Simulation summary

We ran r²SCAN on wurtzite AlN (space group P63mc) (+0.8% uniaxial strain along [0001]) and found that its minimum optical phonon frequency ω_min at the Γ point (imaginary modes negative) is 248.5 cm⁻¹.

When TiSiO4 (space group P2) (-3% uniaxial strain along [001]) is calculated with rigid-ion Morse (force field), the minimum optical phonon frequency ω_min at the Γ point (imaginary modes negative) is 31.52 cm⁻¹.

When PbSiS4 (space group P-4m2) is calculated with LDA, the minimum optical phonon frequency ω_min at the Γ point (imaginary modes negative) is 26.07 cm⁻¹.

When hexagonal BN (+1.5% biaxial strain in the (0001) plane, other dimensions held) is calculated with rev-vdW-DF2, the minimum optical phonon frequency ω_min at the Γ point (imaginary modes negative) is 40.03 cm⁻¹.

We ran PET-MAD-S 1.6 (machine-learned potential) on Ta4InTe4Se4 (space group F-43m) and found that its minimum optical phonon frequency ω_min at the Γ point (imaginary modes negative) is 41.18 cm⁻¹.

When CO2 (space group C2) is calculated with GGA-PBEsol, the minimum optical phonon frequency ω_min at the Γ point (imaginary modes negative) is 144.7 cm⁻¹ and the mean clamped-ion dielectric constant is 2.800.

When Ga4Te2SeS (space group P3m1) is calculated with PET-OMat-S+D3(BJ) (machine-learned potential), the minimum optical phonon frequency ω_min at the Γ point (imaginary modes negative) is 19.25 cm⁻¹.

When Pb3Sn2Ge5 (space group I-4m2) is calculated with GGA-PBE, the minimum optical phonon frequency ω_min at the Γ point (imaginary modes negative) is 29.57 cm⁻¹.